Computed values

formula  space group  system  functional  remark  result
Ag2Hg6BiSbO12  R-3  -  WC  doubtful: it includes the strain energy of another functional's geometry  formation enthalpy -0.58 eV atom⁻¹
La8CuSn2(010) slab  P-1  12.9 Å film  HSE03  -  theoretical band gap E_g 0.00 eV
CaBi2SnO6  R3  nitrogen on the oxygen site (4-fold site), 1 in 18  DD-r²SCANH  doubtful: the cells may differ in a second way, such as a distortion that only some of them made, so their differences needn't come from the stated change  theoretical widest DOS gap near the Fermi level E_F 2.941 eV; theoretical HOMO-LUMO energy gap ΔE_HL 2.941 eV
Ru2Al3  I4/mmm  antimony on the ruthenium site, 1 in 10  GGA-PBEsol  doubtful: the average over energy may be far from the value at the Fermi level itself, and can even change the other way  near-Fermi-level density of states (DOS, window half-width ≈ 0.4 eV) 0.300 states/eV per atom